DFT results

[r2SCAN with semicore states] gallium zinc oxide (amorphous, 5 Ga per 1 Zn), Ga atom (bonded to 5 O at 1.88 to 1.99 Å), quenched structure 6, no defects (remark: such values missed their lab check; a learned potential made the glass): C_Q (e²qQ/h) of ⁷¹Ga = 16.7 MHz
[HSE06 on r2SCAN geometries] indium gallium oxide (amorphous, 1 In per 5 Ga), Ga atom (bonded to 4 O; 2.49 Å from the defect) at an O vacancy holding one H (charge -1; as H on metal; the missing O was bonded to 1 In and 2 Ga; nearest metals Ga at 1.7 Å, In at 1.8 Å, Ga at 2.2 Å, Ga at 3.2 Å and Ga at 3.3 Å) (remark: such values missed their lab check; a learned potential made the glass; metals trap two of the electrons, and in HSE06 such forms are almost never as stable as charge +1): C_Q (e²qQ/h) of ⁷¹Ga = 25.7 MHz
[LAK on r2SCAN geometries] amorphous Ga2O3, Ga atom (bonded to 4 O at 1.84 to 1.87 Å), defect-free, quenched sample 7 (remark: such values missed their lab check; a learned potential made the glass): C_Q (e²qQ/h) of ⁷¹Ga = -11.1 MHz